DFT results

CuScTe$_2$ (P3m1, #156) was studied in r²SCAN, where its volume equals 25.9 Å³ per atom. Within r2SCAN+D4, F$_6$HNS$_2$ (P1, #1) is found to have a volume of 14.0 Å³ per atom.